{"formula": "PtZn3", "sg": "Pmmn", "xc": "DFT-r2SCAN", "colour CIELAB (L*)": 85, "colour CIELAB (a*)": 0.00, "colour CIELAB (b*)": 20, "colour CIELAB (C*)": 20}
{"formula": "V3Mn3Si2", "sg": "R32", "xc": "DFT-r2SCAN", "colour CIELAB (L*)": 81, "colour CIELAB (a*)": -1, "colour CIELAB (b*)": 1, "colour CIELAB (C*)": 1}